Computed values

polar o-ZrO2 co-doped on the cation sublattice with Lu (12.5%) and Nb (12.5%), stress-free, one quasi-random Zr24Lu4Nb4O64 cell | PBEsol | mean static permittivity (at fixed strain) 27.8 | static permittivity along the long axis a (at fixed strain) 23.9 | static permittivity along b (at fixed strain) 30.7 | static permittivity along the polar axis c (at fixed strain) 28.7
rutile-structured TiO2, (101) film strained 25% of the way to the lattice of IrO2, space group P21/c, the ideal rutile cell's axes, single domain at 0 K and fixed strain | r²SCAN+rVV10 with PBEsol's Born charges and ε∞ (remark: this method missed its lab check; functionals disagree over twofold along one direction; undoped rutile TiO2 comes out much too soft) | mean static permittivity 300 | static permittivity normal to the film 371 | static permittivity along a 267 | static permittivity along b 234 | static permittivity along c 398
monoclinic (P21/c) HfO2 with Sc on 3.12% of the cation sites and F on 1.56% of the anion sites, stress-free, one quasi-random Hf31ScO63F cell | r²SCAN+rVV10 | mean static permittivity (at fixed strain) 17.1 | lowest principal static permittivity (at fixed strain) 14.1 | middle principal static permittivity (at fixed strain) 17.8 | highest principal static permittivity (at fixed strain) 19.4
Pca2₁ ZrO2 with 6.25% Mg on cation sites, compensated by vacancies on 3.12% of O sites, (111) film at 0% biaxial strain, one quasi-random Zr30Mg2O62 cell | r²SCAN+rVV10 (remark: not checked against measurements; linear only in small fields) | mean static permittivity (at fixed strain) 30.1 | static permittivity normal to the film (at fixed strain) 31.4 | static permittivity along the long axis a (at fixed strain) 20.6 | static permittivity along b (at fixed strain) 26.1 | static permittivity along the polar axis c (at fixed strain) 43.6
Ti-doped tetragonal Hf0.5Zr0.5O2 (P42/nmc) with 6.25% of the cation sites substituted, stress-free, one quasi-random Hf15Zr15Ti2O64 cell | PBEsol (remark: the same calculation in r2SCAN+rVV10 missed its lab check; the cell is held, and may deform if free; functionals disagree widely) | mean static permittivity (at fixed strain) 60.9 | lowest principal static permittivity (at fixed strain) 19.9 | middle principal static permittivity (at fixed strain) 76.7 | highest principal static permittivity (at fixed strain) 86.2
Pca2₁ ZrO2 with 6.25% Mn on cation sites, compensated by vacancies on 3.12% of O sites, stress-free, one quasi-random Zr30Mn2O62 cell | PBEsol | mean static permittivity (at fixed strain) 26.2 | static permittivity along the long axis a (at fixed strain) 22.3 | static permittivity along b (at fixed strain) 27.5 | static permittivity along the polar axis c (at fixed strain) 28.8
Pb-substituted m-phase HfO2 (P21/c) with a Pb cation fraction of 3.12% and a compensating O-vacancy fraction of 1.56%, stress-free, one quasi-random Hf31PbO63 cell | HSE06 | mean static permittivity (at fixed strain) 17.5 | lowest principal static permittivity (at fixed strain) 15.0 | middle principal static permittivity (at fixed strain) 18.3 | highest principal static permittivity (at fixed strain) 19.3
tetragonal (P42/nmc) Hf0.5Zr0.5O2:Ga with Ga at a cation-site fraction of 6.25% and compensating V_O at an O-site fraction of 1.56%, clamped to the polar phase's (001) plane at -2% biaxial strain, in its own lowest orientation, one quasi-random Hf15Zr15Ga2O63 cell | PBEsol (remark: the same calculation in r2SCAN+rVV10 missed its lab check; the tetragonal cell is distorted, and is tetragonal only on average) | mean static permittivity (at fixed strain) 34.3 | static permittivity normal to the film (at fixed strain, with its fourfold axis along the film's normal) 20.2 | lowest principal static permittivity (at fixed strain) 20.1 | middle principal static permittivity (at fixed strain) 35.8 | highest principal static permittivity (at fixed strain) 47.1